| crystal | space group | functional | remark | result |
|---|---|---|---|---|
| SrTa2O6 | C2/m, No. 12 | DFT (r2SCAN) | - | average Bader volume of Sr 17.4 Å^3; average Bader volume of Ta 9.6 Å^3; average Bader volume of O 16.0 Å^3 |
| Ca3LaS4 | Cmmm | DFT (r2SCAN) | - | absorption cross section per unit volume of a small sphere in water from 400 to 700 nm 3.4 μm²/μm³; absorption cross section per unit volume of a small sphere in water from 700 to 1350 nm 25 μm²/μm³ |
| Mg3Rh4Ge | P4/mmm, No. 123 | DFT (r2SCAN) | - | average Bader volume of Mg 5.0 Å^3; average Bader volume of Rh 21.4 Å^3; average Bader volume of Ge 13.6 Å^3 |
| MnSnO4 | I41md, No. 109 | r²SCAN+U | - | cell volume per atom 11 Å³/atom |
| Ba2Mg3Ga2 | C2/m, No. 12 | DFT (r2SCAN) | metallic, and in good metals electrons carry most of the heat | Pugh's ratio B/G 1.60; longitudinal sound velocity 3.74 km s⁻¹; transverse sound velocity 2.18 km s⁻¹; Debye sound velocity v_D 2.42 km s⁻¹; T_Debye 232 K; amorphous limit of the lattice thermal conductivity 0.47 W/m-K |
| Rb2Pd3S4 | Fmmm, No. 69 | DFT (r2SCAN) | - | stiffness coefficient c11 58.6 GPa; stiffness coefficient c12 33.7 GPa; stiffness coefficient c13 11.6 GPa; stiffness coefficient c22 63.3 GPa; stiffness coefficient c23 14.5 GPa; stiffness coefficient c33 27.3 GPa |
| Ni5Ir | Cm, No. 8 | DFT (r2SCAN) | - | Ni 3d projected DOS at the Fermi level (states/eV per Ni atom) 1.34; Ir 5d projected DOS at the Fermi level (states/eV per Ir atom) 1.02 |
| Ba2CaGaTe5 | Cmc21, No. 36 | r²SCAN+rVV10 shifted to the HSE06 gap | - | long-wavelength limit of the optical refractive index n_∞ 3.16; electronic dielectric constant 9.98; real refractive index (589 nm) 2.35; Δn (long-wavelength limit) 0.507; birefringence at 589 nm 0.731; direct absorption edge (α = 1 μm⁻¹) 0.81 eV |
| Ti8FeCu3 | P4/mmm | DFT (r2SCAN) | - | bulk modulus B 139 GPa |
| Ce2Ni2Zn | Immm, No. 71 | DFT (r2SCAN) | - | shortest Ni–Zn bond length 2.61 Å; shortest Ce–Ni bond length 2.73 Å |
| CoPt6Zn5 | Immm, No. 71 | DFT (r2SCAN) | - | magnitude of the spin contribution to the cobalt magnetic moment in the presence of SOC 2.21 Bohr magnetons |
| TlHgUBr6 | P-31c | r²SCAN+U | - | m_e* in the ab plane 26 m_e; m_e*[001] 40 m_e |